diamond cubic Si (Fd-3m), Al on Si's site next to interstitial Fe, charge 0, spin 3/2, about Cs symmetry, nucleus: Si with 4 Si at 2.36 to 2.42 Å and 1 Fe at 2.72 Å, 2.72 Å from the atom with the most spin, mean of 2 alike by HSE06 (remark: the isotropic part lacks core polarization) -> ²⁹Si isotropic hyperfine coupling constant -7.16 MHz, axial spin-dipolar term b of the ²⁹Si A-tensor (A∥ = a_iso + 2b) -1.01 MHz